Crystal  Symmetry  Case  Functional  Remark  Result
thermal Ru ALD (Ru(acac)2(CO)2 + NH3) on Ru(10-11)  -  doses: 10 Pa for 2 s then 100 Pa for 10 s, with 5 s purges, acac: acetylacetonate  a mean-field microkinetic model on r2SCAN+rVV10//rev-vdW-DF2 (worse than guessing on published processes)  this model missed its lab check; the precursor already loosens a ligand as it lands; the model has no sink for the precursor's carbon, so any that stays limits growth  T_low of the atomic layer deposition window, scanned from 50 to 400 °C 400 °C
TiN(111) slab capped by a complete layer of NH in place of the next N plane  -  reacted Cl2 (split into 2 × Cl (on Ti)), θ = 1.08 nm⁻²  r2SCAN on r2SCAN+rVV10 geometries  an idealized termination; other products may be lower  adsorbate-modified work function 4.79 eV
pristine Cu(100)  -  S atom (in F3S, which has no bond to the surface; bonded to 3 F) of reacted SF6 (split into F3S (with no bond to the surface) and 3 × F (on Cu)), θ = 0.99 nm⁻²  RPBE ΔSCF on r2SCAN+rVV10 geometries  not checked against measurements; other products may be lower; a charge-transfer final state, so the main line may lie higher  S 2p3/2 BE shift from S with 6 bonded F neighbors in SF6 vapor (WF of the adsorbate-free surface added) -6.85 eV
amorphous In-Zn oxide (In:Zn = 2:1)  -  O atom (bonded to 4 In; 3.78 Å from the defect) (the lower in shift of 2 such) at interstitial H (charge -1; as a hydroxyl; nearest metals In at 2.4 Å, In at 2.7 Å, In at 2.7 Å, In at 2.8 Å and Zn at 2.8 Å)  r2SCAN meta-GGA  not checked against measurements; a learned potential made the glass; the structure isn't a minimum in HSE06; it may ionize in a larger cell; metals trap two of the electrons, and in HSE06 such forms are almost never as stable as charge +1; without the cell's charged background, about 0.2 eV higher per unit of positive charge; with the core hole its sign may differ  O 1s BE shift (initial state only) vs. mean O BE of the defect-free film -0.07 eV; O 1s binding energy shift without final-state effects, relative to the same atom in the absence of the defect 0.20 eV
α-Ga2O3  R-3c  N on O's site, charge +5, N relaxed off the site, like an interstitial beside a vacancy  HSE06 (partly with r2SCAN force constants) + T-matrix  not checked against measurements; the defect's scattering is probably a little low; a charged defect's resonance can depend on the cell's size  frequency of the lowest phonon-scattering resonance, sharp or broad, determined from scattering phase shifts 2.7 THz
Si-substituted GaAlAs2 (P-4m2, 6.25% of Al atoms replaced, dopant density 6.8×10²⁰ cm⁻³)  -  ordered alloy, neutral dopants in a periodic supercell, undoped r2SCAN lattice parameters, without SOC  r2SCAN meta-GGA  not checked against measurements  number of free electrons donated by each dopant atom 1
InGaZnO4 (space group R3m) doped with 1.4×10²¹ cm⁻³ P on 11.1% of the Zn sites  -  crystal with separate Ga and Zn layers, neutral dopants in a periodic supercell, undoped r2SCAN lattice parameters, Cs site symmetry, without SOC  LAK on r2SCAN geometries  not checked against measurements; the host is distorted throughout the cell; another form is close in energy, and other methods may prefer it; the valence band edge is ill-defined  calculated centre of gravity of the lowest impurity band in the gap above the valence-band edge 0.16 eV; calculated lower edge of the lowest in-gap impurity band relative to the VBM 0.11 eV; calculated maximum energy of the lowest defect band in the gap above the valence band edge 0.22 eV; lowest in-gap IB filling 100 %; share on P of the lowest impurity band in the gap 0.0 %; share on P's neighbours of the lowest impurity band in the gap 28 %
the reaction chd* → cyclo[CH2CHCHCHCHCH]* + H* on Mo(110) precovered with 3.6 N(CH3)2 per nm²  -  1.12 nm² cell, chd: 1,3-cyclohexadiene  harmonic transition-state theory on optB88-vdW//rev-vdW-DF2  the same calculation in rev-vdW-DF2 missed its lab check on clean surfaces' barriers; the layer rearranges into a higher form than its reference, and a lower one may exist; may be too fast, as any rise to the separated fragments isn't counted  log10 kf(200 °C) in s⁻¹ 10.9; log10 kf(300 °C) in s⁻¹ 11.3; log10 kf(400 °C) in s⁻¹ 11.7
amorphous In-Ga-Zn oxide (In:Ga:Zn = 1:1:4)  -  Zn atom (bonded to 6 O; to 5 O without the defect; 2.76 Å from the defect) at interstitial H (charge -1; as a hydroxyl; nearest metals Zn at 2.5 Å, Zn at 2.7 Å, Zn at 2.8 Å, Zn at 2.8 Å and Ga at 3.0 Å)  r2SCAN meta-GGA  such values missed their lab check; a learned potential made the glass; metals trap two of the electrons, and in HSE06 such forms are almost never as stable as charge +1  ⁶⁷Zn NMR quadrupolar coupling parameter C_Q 21.9 MHz; EFG tensor asymmetry 0.16
GaAl3P4  P-43m, cubic  Sn incorporated on the P sublattice (Sn_P), atomically ordered alloy  r2SCAN meta-GGA  -  nearest-neighbour Sn–Ga distance, charge state 0 2.53 angstrom; Sn dopant offset from the lattice site at q = 0 0.06 angstrom
the gas-phase ion-pair formation e⁻ + MoCl5(SMe) → MoCl5⁻ + SMe⁺ (rearranged) + e⁻  -  -  ωB97M-V//ωB97X-D3(BJ)  not checked against measurements; far from the other functionals; spin-contaminated  thermochemical threshold at 0 K 4.18 eV
pristine monoclinic HfO2(-111)  -  C atom (in C6H4N3; bonded to N and 2 C; one of 2 alike) of reacted benzotriazole (split into C6H4N3 (on Hf) and H (on O)), θ = 0.76 nm⁻²  PBEsol ΔSCF on r2SCAN+rVV10 geometries  its lab check passed, but had no case like this; other products may be lower  C 1s core-level binding energy (CLBE, from the surface's pre-adsorption vacuum level, aligned to one measured peak) 290.33 eV
wet-etch hydrolysis of the Si-N bond in the nitride cluster model Si(NHSiH3)2(OH)-NHSiH3 of silicon nitride by water with acetic acid help  -  extra explicit waters: 3, etchant: 1 M, mechanism: associative  ωB97M-V/SMD//B3LYP-D4  this method missed its lab check; ωB97M-V's Si-N barriers are far below those from measured etch rates  in vacuo electronic energy contribution to the free energy of activation at 25 °C 22.3 kJ mol⁻¹; continuum solvation contribution to ΔG‡ at 25 °C -36.3 kJ mol⁻¹; zero-point vibrational energy (ZPVE) contribution to the Gibbs energy of activation at 25 °C 14.0 kJ mol⁻¹; thermal enthalpy contribution to the Gibbs free energy of activation at 25 °C -2.9 kJ mol⁻¹; entropic barrier −TΔS‡ at 25 °C 62.9 kJ mol⁻¹
the reaction CH3CH2I* → C2H5* + I* on Ir(111) precovered with 7.8 Cl per nm²  -  1.03 nm² cell  harmonic transition-state theory on RPBE//rev-vdW-DF2  the layer rearranges into a higher form than its reference, and a lower one may exist; the barrier may be too high, as the path starts above the reactants' lowest state; the search may have missed a lower arrangement of the layer; a lower path, on which other bonds change too, may exist  log10 of the reverse rate coefficient in s⁻¹ per surface site at 300 °C, for unit coverages of the reacting species -0.5
non-crystalline In–Ga–Zn oxide with [In]:[Ga]:[Zn] = 3:2:1  -  O atom (bonded to 1 In and 2 Ga; 2.92 Å from the defect) at interstitial H (charge -1; as H on metal; nearest metals Ga at 1.7 Å, In at 2.1 Å, In at 2.1 Å, In at 2.9 Å and Ga at 3.2 Å)  r2SCAN meta-GGA  such values missed their lab check; a learned potential made the glass; usually not the lowest form at this charge  nuclear quadrupole coupling constant C_Q of ¹⁷O 4.24 MHz; EFG tensor asymmetry 0.62
the gas-phase dissociative ionization e⁻ + Sb(NMe2) → Sb + NMe2⁺ (rearranged) + 2 e⁻  -  -  B2GP-PLYP-D3(BJ)//ωB97X-D3(BJ)  not checked against measurements; a ground state's spin is unsure  thermochemical threshold at 0 K 7.64 eV